Computed values

compound & space group & method & result \\
\hline
K2NaYF6 & P21/c & HSE06 & calculated minimum direct energy gap 9.18 eV \\
UPt5Cd2 & P4/mmm & r2SCAN & formation energy -0.6 eV/atom \\
Mg₃O₄Zn & #8 & r2SCAN & mass density 4.47 g cm⁻³; formation energy with respect to competing phases 23 meV per atom; cohesive energy per atom 4.86 eV/atom \\
AsO₅V & #85 & r2SCAN & mass density 3.97 g cm⁻³; formation energy with respect to competing phases 11 meV per atom; cohesive energy per atom 4.96 eV/atom \\
GaGe₃Ni₂ & #115 & r2SCAN & formation energy -0.2 eV/atom \\
BaSeSn₄Y₄(001) surface & #59 & r²SCAN+rVV10 & workfunction 1.6 eV \\
NiO₇TcV & #148 & r²SCAN+U+rVV10 & maximum local moment m_max 1.68 Bohr magnetons; spontaneous magnetization 0.00 T; ferromagnetic stabilization energy relative to the lowest competing magnetic order -1 meV per magnetic atom \\
Be₂Te₃Zn & #9 & r²SCAN+rVV10 & bulk elastic modulus 58 GPa \\
N₂₀Re₁₀Zr₃ & #51 & r2SCAN & bulk elastic modulus 235 GPa \\
Co₂O₃ & #119 & r²SCAN+U+rVV10 & shear modulus 20 GPa; Young's modulus of elasticity 56 GPa \\
VO(AsO₄)·3H₂O & #81 & r²SCAN+rVV10 & formation energy -1.4 eV/atom \\
BaLiMgRuSi & #129 & r2SCAN & net magnetization 0.0 μB/atom \\
Ag₄Ga₃Sc₈Sn & #221 & PBEsol & bulk elastic modulus 91 GPa \\
MgSe₈Zn₇ & #216 & HSE06 & calculated band-gap energy 2.5 eV \\
HfN₂Sr & #33 & a fit to the RPA's screening (on r²SCAN's bands) & reciprocal screening length 1.32 Å⁻¹ \\
Ir₂LiO₄ & #10 & r2SCAN & formation energy -1.0 eV/atom \\